Simulation summary

At the DFT (PBEsol) level, a neutral nitrogen-site vacancy (next to 5 Sc and 1 Y) in YSc7N8 (space group Fm-3m, cubic) (32-atom cell, μi = μi(pure element)) (remark: doubtful) shows an energy of formation of 3.35 eV.
According to HISS, a (10-10)-oriented GdNiAl surface (space group P-62m, hexagonal) (film thickness 11.8 Å) has an average DOS within approximately ±0.2 eV of the Fermi level of 0.511 states/eV per atom, a near-EF spin polarization of 19.39 % and a highest spin moment of any atom of 7.258 Bohr magnetons.
At the rev-vdW-DF2 level, substitutional nitrogen on the selenium site in Ta2Se (space group P4/nmm, tetragonal) (substituted fraction x = 1/8) (remark: doubtful: it includes the strain energy of another functional's geometry) shows a substitution energy E_sub of -0.50 eV.
At the MACE-MPA-0 (machine-learned potential) level, Co2ZnGe (space group P4/mmm) shows a c44 of 93.47 GPa and a Poisson's ratio from the Hill-averaged bulk and shear moduli of 0.334.
At the MS-PBEl level, a (100)-oriented Cs2AsF5 surface (space group I4mm, tetragonal) (film thickness 16.5 Å) shows a calculated direct band gap of 5.019 eV.
According to r2SCAN meta-GGA, K2OsRuO6 (space group R-3m, rhombohedral) (remark: doubtful) has a magnetization M of 0.00 μB/atom.
According to vdW-DF3-opt1, the (10-10) surface of HfIrIn (space group P-62m) (8.8 Å film) (remark: doubtful: it includes the strain energy of another functional's geometry) has a surface energy per unit area of 1.95 J m⁻².
At the r2SCAN meta-GGA level, substitutional magnesium on the cadmium site (3-fold site) in NaCd4As3 (space group R-3m, rhombohedral) (substituted fraction x = 1/16) shows an average DOS within approximately ±0.4 eV of the Fermi level of 0.054 states/eV per atom.
At the r2SCAN+SOC level, substitutional gold on the zinc site in ordered CaMg1.5Zn0.5 (space group R-3m, rhombohedral) (substituted fraction x = 1/4) shows a substitution energy E_sub of -1.19 eV.
According to PBEsol+DMFT, a neutral Zn-on-Co antisite in CoZnSnO4 (space group Imma) (28-atom cell) has a maximum long-time d-shell magnetic moment in the paramagnetic phase of 2.865 Bohr magnetons and an instantaneous d-shell moment (maximum over sites) of 2.890 Bohr magnetons.
According to r2SCAN+D3(BJ), Hf3Zr2Se7Te3 (space group P3m1) has an average DOS within approximately ±0.4 eV of the Fermi level of 0.184 states/eV per atom.
According to r2SCAN meta-GGA, Mg5LaY2 (space group I4/mmm) has a volume of 27.2 Å3/atom.
According to r2SCAN+SOC, the (010) surface of La2WMoC3 (space group Cm) (8.5 Å film) (remark: doubtful: it includes the strain energy of another functional's geometry) has a surface energy per unit area of 1.64 J m⁻².
At the MS-B86bl level, the (110) surface of Sr2OTe (space group Cmcm) (16.2 Å film) shows an electron affinity of 2.01 eV.
According to AM05, Sc2InGaO6 (space group R-3, rhombohedral) (remark: doubtful: it includes the strain energy of another functional's geometry) has a mixing energy relative to ScInO3 and ScGaO3 in the R-3 structure of 1.349 meV/atom.
At the rVV10 level, a 2D sheet of Pt4SSe4Te3 (space group Pm, monoclinic) (1-layer) shows a cleaving energy of 0.62 J m⁻².